Calculated properties

- the gas-phase ion-pair formation e⁻ + CrOF → CrO⁺ + F⁻ + e⁻: ωB97M-V//ωB97X-D3(BJ) (remark: not checked against measurements) thermodynamic energy threshold E<sub>thr</sub> at 0 K 10.27 eV
- gas-phase dissociative electron attachment e⁻ + AlMe3(CO) → AlMe2(CO)⁻ + CH3: CCSD(T)//ωB97X-D3(BJ) (remark: not checked against measurements) thermodynamic energy threshold E<sub>thr</sub> at 0 K 2.49 eV
- electron-induced dipolar dissociation of gaseous RuH<sub>2</sub> into H⁻ and RuH⁺: PBE0-D3(BJ)//ωB97X-D3(BJ) (remark: not checked against measurements; a ground state's spin is unsure) thermodynamic energy threshold E<sub>thr</sub> at 0 K 10.19 eV
- the gas-phase dissociative electron attachment e⁻ + GaClI2 → GaClI⁻ + I: CCSD(T)//ωB97X-D3(BJ) (remark: not checked against measurements) thermodynamic energy threshold E<sub>thr</sub> at 0 K -0.32 eV
- dissociative electron attachment to gas-phase TiF<sub>2</sub>(OH)<sub>2</sub> forming OH⁻ and TiF<sub>2</sub>(OH): B2GP-PLYP-D3(BJ)//ωB97X-D3(BJ) (remark: not checked against measurements) thermodynamic energy threshold E<sub>thr</sub> at 0 K 2.82 eV
- the gas-phase dissociative electron attachment e⁻ + MoH(CO)5 → MoH(CO)4⁻ + CO: B2GP-PLYP-D3(BJ)//ωB97X-D3(BJ) (remark: not checked against measurements) thermodynamic energy threshold E<sub>thr</sub> at 0 K -1.62 eV
- F atom elimination from SO<sub>2</sub>F<sub>2</sub> upon gas-phase electron capture to leave the SO<sub>2</sub>F⁻ anion: B2GP-PLYP-D3(BJ)//ωB97X-D3(BJ) (remark: not checked against measurements) thermodynamic energy threshold E<sub>thr</sub> at 0 K 0.55 eV
- gas-phase dissociative electron attachment e⁻ + RuCp(dmpd) → RuCp⁻ + dmpd, dmpd: 2,4-dimethylpentadienyl: r2SCAN-D4//ωB97X-D3(BJ) (remark: not checked against measurements; the double hybrid and the other functionals disagree; a ground state's spin is unsure) thermodynamic energy threshold E<sub>thr</sub> at 0 K 4.38 eV
- the gas-phase dissociative ionization e⁻ + HfEtCl3 → HfCl3 + C2H5⁺ + 2 e⁻: r2SCAN-D4//ωB97X-D3(BJ) (remark: not checked against measurements) thermodynamic energy threshold E<sub>thr</sub> at 0 K 11.26 eV
- gas-phase EI fragmentation NbF<sub>2</sub>Cl + e⁻ → [NbF<sub>2</sub>]⁺ + Cl + 2e⁻: B2GP-PLYP-D3(BJ)//ωB97X-D3(BJ) (remark: not checked against measurements) thermodynamic energy threshold E<sub>thr</sub> at 0 K 12.46 eV
- the gas-phase ion-pair formation e⁻ + SnMeI → SnMe⁺ + I⁻ + e⁻: PBE0-D3(BJ)//ωB97X-D3(BJ) (remark: not checked against measurements) thermodynamic energy threshold E<sub>thr</sub> at 0 K 6.66 eV
- gas-phase dissociative ionization e⁻ + IrCp(CO)(NCMe) → IrCp(NCMe)⁺ + CO + 2 e⁻, NCMe: acetonitrile: PBE0-D3(BJ)//ωB97X-D3(BJ) (remark: not checked against measurements) thermodynamic energy threshold E<sub>thr</sub> at 0 K 8.58 eV
- electron-induced dipolar dissociation of gaseous SOF into F⁻ and SO⁺: ωB97M-V//ωB97X-D3(BJ) (remark: not checked against measurements) thermodynamic energy threshold E<sub>thr</sub> at 0 K 10.67 eV
- gas-phase dissociative ionization e⁻ + TaF4(OiPr) → TaF3(OiPr) + F⁺ + 2 e⁻: PBE0-D3(BJ)//ωB97X-D3(BJ) (remark: not checked against measurements) thermodynamic energy threshold E<sub>thr</sub> at 0 K 23.37 eV
- the gas-phase dissociative ionization e⁻ + CH2C≡CH → CH2C⁺ + CH + 2 e⁻, parent molecule: propargyl radical: B2GP-PLYP-D3(BJ)//ωB97X-D3(BJ) (remark: not checked against measurements) thermodynamic energy threshold E<sub>thr</sub> at 0 K 18.08 eV
- gas-phase ion-pair formation e⁻ + LaH(OMe)2 → LaH(OMe)⁺ + OCH3⁻ + e⁻: PBE0-D3(BJ)//ωB97X-D3(BJ) (remark: not checked against measurements) thermodynamic energy threshold E<sub>thr</sub> at 0 K 8.36 eV
- the gas-phase ion-pair formation e⁻ + RuClBr → RuCl⁺ + Br⁻ + e⁻: CCSD(T)//ωB97X-D3(BJ) (remark: not checked against measurements) thermodynamic energy threshold E<sub>thr</sub> at 0 K 8.35 eV
- I atom elimination from CHClI upon gas-phase electron capture to leave the CHCl⁻ anion: PBE0-D3(BJ)//ωB97X-D3(BJ) (remark: not checked against measurements) thermodynamic energy threshold E<sub>thr</sub> at 0 K 1.32 eV
- gas-phase dissociative ionization e⁻ + GeCpMe3 → GeMe3⁺ + Cp + 2 e⁻: ωB97M-V//ωB97X-D3(BJ) (remark: not checked against measurements) thermodynamic energy threshold E<sub>thr</sub> at 0 K 8.99 eV
- gas-phase dissociative ionization e⁻ + GaMe2(NSi2H6) → GaMe2 + NSi2H6⁺ (rearranged) + 2 e⁻: r2SCAN-D4//ωB97X-D3(BJ) (remark: not checked against measurements) thermodynamic energy threshold E<sub>thr</sub> at 0 K 10.07 eV
- gas-phase ion-pair formation e⁻ + GaHEt → GaH⁻ + C2H5⁺ + e⁻: B2GP-PLYP-D3(BJ)//ωB97X-D3(BJ) (remark: not checked against measurements) thermodynamic energy threshold E<sub>thr</sub> at 0 K 9.31 eV
- the gas-phase ion-pair formation e⁻ + nOctSH → CH3CH2CH2CH2CH2CH2CH2CH2⁺ (rearranged) + SH⁻ + e⁻, parent molecule: 1-octanethiol: PBE0-D3(BJ)//ωB97X-D3(BJ) (remark: not checked against measurements) thermodynamic energy threshold E<sub>thr</sub> at 0 K 7.68 eV
- electron-impact production of I⁺ from gaseous NI with neutral N and 2 free electrons in the final state: B2GP-PLYP-D3(BJ)//ωB97X-D3(BJ) (remark: not checked against measurements) thermodynamic energy threshold E<sub>thr</sub> at 0 K 11.78 eV
- gas-phase dissociative ionization e⁻ + Rh(MeCp)(cod) → Rh(MeCp) + cod⁺ + 2 e⁻, cod: 1,5-cyclooctadiene: r2SCAN-D4//ωB97X-D3(BJ) (remark: not checked against measurements) thermodynamic energy threshold E<sub>thr</sub> at 0 K 12.21 eV